According to harmonic transition-state theory on RPBE//rev-vdW-DF2, the reaction Ir(EtCp)(CO)2* → Ir(EtCp)(CO)* + CO* on Ir(111) precovered with 1.9 (EtCp) per nm² (1.61 nm² cell) (remark: may be too fast, as any rise to the separated fragments isn't counted) has a log10 of the reactive sticking probability at 300 °C, assuming no blocking by the layer of -12.1.

According to harmonic transition-state theory on RPBE//rev-vdW-DF2, the elementary step Rh(hfac)(CO)2* → Rh(CF3C(O)CC(CF3)O)(CO)2* + H* on Zn-precovered Rh(111) (15.9 Zn/nm²) (1.57 nm² cell, hfac: hexafluoroacetylacetonate) (remark: the barrier may be too high, as the path starts above the reactants' lowest state; may be too fast, as any rise to the separated fragments isn't counted) has a log10 of the reactive sticking coefficient at 300 °C of -38.5.

At the harmonic transition-state theory on RPBE//rev-vdW-DF2 level, MoOCl3* → MoCl3* + O* on Mo(110) precovered with 10.7 O/nm² (surface cell area 1.12 nm²) (remark: the layer has a lower arrangement that the search missed; the barrier may be far too high, as the path may not begin at the reactant's lowest pose; the layer rearranges into a higher form than its reference, and a lower one may exist; only an estimate, as no saddle converged; may be too fast, as any rise to the separated fragments isn't counted) shows a log10 of the reactive sticking probability at 300 °C, assuming no blocking by the layer of -17.8.

At the harmonic transition-state theory on rev-vdW-DF2 level, the reaction HCl* → Cl* + H* on Ru(0001) precovered with 6.9 Cl per nm² (1.02 nm² cell) (remark: this method missed its lab check on clean surfaces' barriers; any barrier to entering the layer is left out; the saddle is mainly another motion than the bond's breaking) shows a log10 of the reactive sticking probability at 300 °C, assuming no blocking by the layer of -2.2.